{"compound": "Cs2AgInBr3Cl3", "space_group": "Fmm2", "method": "WC", "remark": "doubtful: it includes the strain energy of another functional's geometry", "formation energy referenced to the Fm-3m phases of Cs2AgInCl6 and Cs2AgInBr6 [meV/atom]": 6.450}
{"compound": "Cs2AgInBr5Cl", "space_group": "I4mm", "method": "WC", "remark": "doubtful: it includes the strain energy of another functional's geometry", "formation energy referenced to the Fm-3m phases of Cs2AgInCl6 and Cs2AgInBr6 [meV/atom]": 2.966}